{"formula": "a single Cu adatom on Ru(0001) under 3% of biaxial compression", "xc": "PBEsol", "remark": "not checked against measurements", "hopping diffusion barrier in the easiest direction [eV]": 0.107}
{"formula": "single Mo adatom on the W(110) surface alloy with 25 at.% Mg in the outermost layer", "xc": "PBEsol", "remark": "not checked against measurements; the added element's arrangement is assumed", "hopping diffusion barrier in the easiest direction [eV]": 2.367, "barrier for exchange with a surface atom [eV]": 2.246}
{"formula": "single Co adatom on the Cu(111) surface alloy with 25 at.% Al in the outermost layer", "xc": "r2SCAN+rVV10", "remark": "not checked against measurements; the added element's arrangement is assumed", "hopping diffusion barrier in the easiest direction [eV]": 0.272}
{"formula": "a single Sn adatom on graphene", "xc": "rev-vdW-DF2", "remark": "the same calculation in r2SCAN+rVV10 missed its lab check on barriers", "hopping diffusion barrier in the easiest direction [eV]": 0.005}
{"formula": "one B adatom on pristine θ-TaN(0001) with Ta termination", "xc": "rev-vdW-DF2", "remark": "the same calculation in r2SCAN+rVV10 missed its lab check on barriers", "hopping diffusion barrier in the easiest direction [eV]": 0.630}
{"formula": "a single Co adatom on Mo(110) with In in a quarter of its top layer", "xc": "RPBE", "remark": "not checked against measurements; the added element's arrangement is assumed", "hopping diffusion barrier in the easiest direction [eV]": 1.056}
{"formula": "a single Mo adatom on monolayer MoS2 under 1.5% of biaxial tension", "xc": "PBEsol", "remark": "the same calculation in r2SCAN+rVV10 missed its lab check on barriers; the adatom is metastable, as it's lower once it enters or rearranges the surface; assumes that the spin changes freely along the path", "hopping diffusion barrier in the easiest direction [eV]": 0.873}
{"formula": "single adsorbed Rh atom on Rh(111) surface-alloyed with Ru to 25% of the top layer", "xc": "PBEsol", "remark": "not checked against measurements; the added element's arrangement is assumed", "hopping diffusion barrier in the easiest direction [eV]": 0.480}
{"formula": "Mo_1 on clean GaAs(110)", "xc": "HSE06//r2SCAN+rVV10", "remark": "the same calculation in r2SCAN+rVV10 missed its lab check on barriers; it may sink or react before it hops; it lies within the top layers, so is no ordinary adatom; functionals disagree on its spin", "hopping diffusion barrier in the easiest direction [eV]": 0.759, "hopping diffusion barrier in the second easiest direction [eV]": 1.469}
{"formula": "Ti adatom on Al(111)", "xc": "r2SCAN+rVV10", "remark": "this method missed its lab check on barriers", "hopping diffusion barrier in the easiest direction [eV]": 0.139}
{"formula": "N adatom on Ir(111)", "xc": "r2SCAN+rVV10", "remark": "this method missed its lab check on barriers", "hopping diffusion barrier in the easiest direction [eV]": 0.734}
{"formula": "single Mo adatom on the Co(0001) surface alloy with 25 at.% Pd in the outermost layer", "xc": "r2SCAN+rVV10", "remark": "not checked against measurements; functionals disagree on its spin; the added element's arrangement is assumed", "hopping diffusion barrier in the easiest direction [eV]": 0.558, "barrier for exchange with a surface atom [eV]": 1.246}
{"formula": "single Ir atom adsorbed on Si(111) with a monolayer of Cl (one atop each top-layer Si atom)", "xc": "PBEsol", "remark": "the same calculation in r2SCAN+rVV10 missed its lab check on barriers; it lies within the top layers, so is no ordinary adatom; the saddle lies beneath the surface", "hopping diffusion barrier in the easiest direction [eV]": 0.230}
{"formula": "Ni/TiN(111) (Ti-terminated, clean), single adatom", "xc": "RPBE", "remark": "the same calculation in r2SCAN+rVV10 missed its lab check on barriers; the program warned about an electronic state; the slab's magnetism may be an artefact", "hopping diffusion barrier in the easiest direction [eV]": 0.134}
{"formula": "a single Mo adatom on one layer of pseudomorphic Ru on Ta(110)", "xc": "r2SCAN+rVV10", "remark": "not checked against measurements; the adatom is metastable, as it's lower once it enters or rearranges the surface; it may sink or react before it hops; the slab's magnetism may be an artefact; the clean slab's structure differs between functionals; the added element's arrangement is assumed", "hopping diffusion barrier in the easiest direction [eV]": 0.535}
{"formula": "a single Co adatom on bare CoSi2(111), ending in a Si-Co-Si trilayer", "xc": "rev-vdW-DF2", "remark": "the same calculation in r2SCAN+rVV10 missed its lab check on barriers", "hopping diffusion barrier in the easiest direction [eV]": 1.847}
{"formula": "W adatom on Re(0001)", "xc": "r2SCAN+rVV10", "remark": "this method missed its lab check on barriers", "hopping diffusion barrier in the easiest direction [eV]": 0.355}
{"formula": "a single Mo adatom on Zr(0001)", "xc": "r2SCAN+rVV10", "remark": "this method missed its lab check on barriers; functionals disagree on its spin; the slab's magnetism may be an artefact", "hopping diffusion barrier in the easiest direction [eV]": 0.158, "barrier for exchange with a surface atom [eV]": 0.461}
{"formula": "a single Ti adatom on Ti(0001) under 1.5% of biaxial compression", "xc": "r2SCAN+rVV10", "remark": "not checked against measurements", "hopping diffusion barrier in the easiest direction [eV]": 0.251}